Within r2SCAN+rVV10, the Bi1 Sb1 Te3 (001) surface (P2/m) (2 Te termination above BiSb, from the bulk band edges) is found to have an electron affinity of 4.43 eV. The (100) surface of Ba4Si3Br2 (P21/c) (ending in Br over Br and Ba, from the bulk band edges) was studied in HSE, where its electron affinity equals 3.26 eV. the thortveitite-type Sc2Si2O7 (111) surface (O termination above ScO, from the bulk band edges) was studied in r²SCAN, where its electron affinity equals 2.30 eV. Within HSE, the Mg3 O4 Zn1 (100) surface (Pm-3m) (MgZnO2 termination above Mg2O2, from the bulk band edges) is found to have an electron affinity of 1.23 eV.